First-principles data

OFR2 gives a neutral S vacancy defect (VS) (site 1 of 6) in Ge3Bi2S6 [#160] (33-atom cell, from the pure elements) (remark: doubtful: it includes the strain energy of another functional's geometry) an E_form of 1.8 eV.
rVV10 gives neutral H at an interstitial site (H(i)) in Zr2TiSe6 [#164] (36-atom cell, from the pure elements) an E_form of 2.3 eV.
r²SCAN predicts that SrCoSi(100) surface [#129] (7.7 Å film) has an average DOS within approximately ±0.2 eV of the Fermi level of 0.849 states/eV per atom.
r²SCAN predicts that a Sn-for-Zr substitution (SnZr) (site 3 of 3) in HfZr5N5 [#2] (1 in 15) has an average DOS within approximately ±0.4 eV of the Fermi level of 0.367 states/eV per atom.
PET-MAD-S 1.6 (machine-learned potential) gives TiTa5(001) surface [#11] (16.0 Å film) a γ_surf of 2.8 J/m2.
r²SCAN gives Ba2HfSe4(100) surface [#139] (10.2 Å film) a CBM depth below vacuum of 3.2 eV.
rVV10 predicts that a neutral S vacancy defect (VS) (site 2 of 8) in WTiMo2S8 [#156] (36-atom cell, from the pure elements) has an E_form of 3.1 eV.
revPBE0 predicts that a neutral Ga vacancy defect (VGa) (site 1 of 3) in Ga3AlN3P [#6] (32-atom cell) (remark: doubtful) has a total spin magnetic moment of the cell of 0.500 μ_B and a maximum site-projected spin moment of 0.192 μ_B.
Experimentally, undoped Cu2O (cuprite, Pn-3m) has a band gap of 2.1 eV. PBEsol predicts that a Be-for-Cu substitution (BeCu) in dicopper oxide [#224] (3.12% Be) has a calculated maximum gap around the Fermi energy of 0.469 eV and a calculated HOMO-LUMO gap of 0.000 eV.
SevenNet-0 (machine-learned potential) predicts that Ni2Au3CuSn6(11-20) surface [#162] (10.7 Å film) has a γ_surf of 0.5 J/m2.
TM predicts that LaTi2Rh2(100) surface [#139] (4.3 Å film) has a calculated electronic band gap of 0.0 eV.
PET-MAD-S 1.6 (machine-learned potential) gives a neutral W vacancy (next to 4 Ta and 4 W) in Ta4W3 [I4/mmm] (35-atom cell, W-rich) an E_form of 3.3 eV.